Simulation summary

| formula | space group | theory | r2SCAN electron-phonon resistivity at room temperature in the lowest-resistivity direction [uOhm cm] |
|---|---|---|---|
| Li2PtIn | F-43m | r2SCAN | 8.95 |
| Pd2CuZn | P4/mmm | r2SCAN | 3.31 |